We ran r2SCAN on an O atom (bonded to 2 Ga and 1 Zn; 3.57 Å from the defect) at interstitial H (charge -1; as a hydroxyl; nearest metals Ga at 2.3 Å, Ga at 2.4 Å, Ga at 2.4 Å, Zn at 2.7 Å and Ga at 3.1 Å) in amorphous GaZnO_x (Ga/Zn = 5/1) (remark: not checked against measurements; a learned potential made the glass; metals trap two of the electrons; includes a lasting rearrangement of the glass; without the cell's charged background, about 0.2 eV higher per unit of positive charge; with the core hole its sign may differ) and found that its O 1s BE shift (initial state only) vs. mean O BE of the defect-free film is 0.01 eV and its change in the atom's initial-state O 1s binding energy on introducing the defect is 0.07 eV. When an O atom (bonded to 1 In and 3 Ga; to 1 In and 2 Ga without the defect; 3.81 Å from the defect) at an O vacancy (charge +2; the missing O was bonded to 3 In and 1 Ga; nearest metals Ga at 2.3 Å, In at 2.3 Å, In at 2.4 Å, In at 2.7 Å and Ga at 2.9 Å) in amorphous InGaO_x (In/Ga = 1/2) is calculated with r2SCAN (remark: not checked against measurements; a learned potential made the glass; without the cell's charged background, about 0.2 eV higher per unit of positive charge; with the core hole its sign may differ), the O 1s BE shift (initial state only) vs. mean O BE of the defect-free film is 0.21 eV and the change in the atom's initial-state O 1s binding energy on introducing the defect is -0.22 eV. We ran r2SCAN on an O atom (bonded to 1 Ga and 2 Zn; 3.27 Å from the defect) at an O vacancy with one H 4.0 Å away (charge -1; as H on metal; the missing O was bonded to 2 Ga and 2 Zn; the metals nearest to the vacant site are Ga at 1.3 Å, Zn at 1.8 Å, Zn at 2.1 Å, Zn at 3.2 Å and Zn at 3.4 Å) in amorphous GaZnO_x (Ga/Zn = 1/1) (remark: not checked against measurements; a learned potential made the glass; metals trap two of the electrons; without the cell's charged background, about 0.2 eV higher per unit of positive charge; with the core hole its sign may differ) and found that its O 1s BE shift (initial state only) vs. mean O BE of the defect-free film is -0.94 eV and its change in the atom's initial-state O 1s binding energy on introducing the defect is -0.52 eV. We ran r2SCAN on an O atom (bonded to 1 In and 2 Ga; 3.29 Å from the defect) at an O vacancy holding one H (charge +1; as H on metal; the missing O was bonded to 3 In and 1 Ga; nearest metals In at 2.0 Å, In at 2.4 Å, Ga at 2.5 Å, In at 2.6 Å and In at 2.8 Å) in amorphous InGaO_x (In/Ga = 3/1) (remark: not checked against measurements; a learned potential made the glass; includes a lasting rearrangement of the glass; without the cell's charged background, about 0.2 eV higher per unit of positive charge; with the core hole its sign may differ) and found that its O 1s BE shift (initial state only) vs. mean O BE of the defect-free film is -0.07 eV and its change in the atom's initial-state O 1s binding energy on introducing the defect is 0.08 eV. We ran r2SCAN on an O atom (bonded to 2 In, 1 Ga and 1 Zn; to 2 In and 1 Ga without the defect; 2.51 Å from the defect) at interstitial H (charge -1; as H on metal; nearest metals In at 1.9 Å, In at 1.9 Å, Zn at 2.3 Å, In at 2.7 Å and Ga at 3.3 Å) in a-In–Ga–Zn–O with cation ratio In:Ga:Zn = 3:2:1 (remark: not checked against measurements; a learned potential made the glass; usually not the lowest form at this charge; without the cell's charged background, about 0.2 eV higher per unit of positive charge; with the core hole its sign may differ) and found that its O 1s BE shift (initial state only) vs. mean O BE of the defect-free film is 0.07 eV and its change in the atom's initial-state O 1s binding energy on introducing the defect is -0.16 eV. When an O atom (bonded to 3 Ga; 3.09 Å from the defect) at an O vacancy with one H 2.5 Å away (charge -1; as H on metal; the missing O was bonded to 3 Ga; the metals nearest to the vacant site are Ga at 1.1 Å, Ga at 1.6 Å, Ga at 2.5 Å, Ga at 3.1 Å and Ga at 3.4 Å) in non-crystalline Ga2O3 is calculated with r2SCAN (remark: not checked against measurements; a learned potential made the glass; metals trap two of the electrons; without the cell's charged background, about 0.2 eV higher per unit of positive charge; with the core hole its sign may differ), the O 1s BE shift (initial state only) vs. mean O BE of the defect-free film is 0.39 eV and the change in the atom's initial-state O 1s binding energy on introducing the defect is 0.26 eV. When an O atom (bonded to 2 In and 2 Zn; 3.22 Å from the defect) at an O vacancy (charge +2; the missing O was bonded to 2 In and 1 Zn; nearest metals In at 2.1 Å, Zn at 2.4 Å, In at 3.0 Å, Zn at 3.0 Å and In at 3.2 Å) in amorphous InZnO_x (In/Zn = 2/1) is calculated with r2SCAN (remark: not checked against measurements; a learned potential made the glass; includes a lasting rearrangement of the glass; without the cell's charged background, about 0.2 eV higher per unit of positive charge; with the core hole its sign may differ), the O 1s BE shift (initial state only) vs. mean O BE of the defect-free film is 0.15 eV and the change in the atom's initial-state O 1s binding energy on introducing the defect is -0.02 eV. We ran r2SCAN on an O atom (bonded to 1 In and 3 Zn; to 1 In and 2 Zn without the defect; 2.52 Å from the defect) at an O vacancy (charge +2; the missing O was bonded to 1 In and 3 Zn; nearest metals Zn at 2.2 Å, Zn at 2.2 Å, Zn at 2.3 Å, In at 2.4 Å and Zn at 3.0 Å) in amorphous In-Ga-Zn oxide (In:Ga:Zn = 1:3:6) (remark: not checked against measurements; a learned potential made the glass; includes a lasting rearrangement of the glass; without the cell's charged background, about 0.2 eV higher per unit of positive charge; with the core hole its sign may differ) and found that its O 1s BE shift (initial state only) vs. mean O BE of the defect-free film is 0.18 eV and its change in the atom's initial-state O 1s binding energy on introducing the defect is 0.71 eV. We ran r2SCAN on an O atom (bonded to 2 In, 1 Ga and 1 Zn; to 2 In and 1 Ga without the defect; 3.69 Å from the defect) at an O vacancy holding one H (charge +1; as H on metal; the missing O was bonded to 2 Ga and 1 Zn; nearest metals Ga at 1.7 Å, Zn at 2.2 Å, Ga at 2.9 Å, Ga at 3.0 Å and Zn at 3.3 Å) in a-In–Ga–Zn–O with cation ratio In:Ga:Zn = 1:2:1 (remark: not checked against measurements; a learned potential made the glass; includes a lasting rearrangement of the glass; without the cell's charged background, about 0.2 eV higher per unit of positive charge; with the core hole its sign may differ) and found that its O 1s BE shift (initial state only) vs. mean O BE of the defect-free film is 0.24 eV and its change in the atom's initial-state O 1s binding energy on introducing the defect is 0.62 eV. We ran r2SCAN on an O atom (neighbours Zn at 1.93 Å (which has 4 O), Zn at 1.96 Å (4 O), In at 2.03 Å (5 O); 3.91 Å from the defect) at an O vacancy holding one H (charge +1; as H on metal; the missing O was bonded to 1 In and 2 Zn; nearest metals Zn at 1.9 Å, Zn at 1.9 Å, In at 2.8 Å, Ga at 3.2 Å and Ga at 3.4 Å) in amorphous In-Ga-Zn oxide (In:Ga:Zn = 1:1:2) (remark: not checked against measurements; a learned potential made the glass; without the cell's charged background, about 0.2 eV higher per unit of positive charge; with the core hole its sign may differ) and found that its O 1s BE shift (initial state only) vs. mean O BE of the defect-free film is 0.02 eV and its change in the atom's initial-state O 1s binding energy on introducing the defect is 0.27 eV. We ran r2SCAN on an O atom (bonded to 1 In and 2 Ga; to 1 In, 2 Ga and 1 Zn without the defect; 2.75 Å from the defect) at an O vacancy holding one H (charge -1; as H on metal; the missing O was bonded to 1 In, 1 Ga and 1 Zn; nearest metals Zn at 1.7 Å, In at 1.9 Å, Ga at 2.3 Å, Ga at 2.6 Å and Ga at 3.1 Å) in amorphous InGaZnO4 (remark: not checked against measurements; a learned potential made the glass; it may ionize in a larger cell; metals trap two of the electrons, and in HSE06 such forms are almost never as stable as charge +1; without the cell's charged background, about 0.2 eV higher per unit of positive charge; with the core hole its sign may differ) and found that its O 1s BE shift (initial state only) vs. mean O BE of the defect-free film is 0.08 eV and its change in the atom's initial-state O 1s binding energy on introducing the defect is -0.06 eV. We ran r2SCAN on an O atom (bonded to 2 In and 1 Ga; 3.98 Å from the defect) at an O vacancy holding one H (charge +1; as H on metal; the missing O was bonded to 2 In and 2 Ga; nearest metals Ga at 1.8 Å, Ga at 2.6 Å, In at 2.7 Å, Ga at 3.5 Å and Ga at 3.5 Å) in amorphous InGaO_x (In/Ga = 2/1) (remark: not checked against measurements; a learned potential made the glass; includes a lasting rearrangement of the glass; without the cell's charged background, about 0.2 eV higher per unit of positive charge; with the core hole its sign may differ) and found that its O 1s BE shift (initial state only) vs. mean O BE of the defect-free film is -0.45 eV and its change in the atom's initial-state O 1s binding energy on introducing the defect is 0.26 eV.